{"formula": "YPdGa", "sg": "Pnma", "xc": "DFT-r2SCAN", "imaginary part of the interband dielectric function at 3 eV": 8.3, "imaginary part of the interband dielectric function at 5 eV": 7.1}
{"formula": "Zr6VGa2", "sg": "P-62m", "xc": "DFT-r2SCAN", "abs. cross section per particle volume (small sphere in water, 400–700 nm) [μm²/μm³]": 14, "abs. cross section per particle volume (small sphere in water, 700–1350 nm) [μm²/μm³]": 4.3}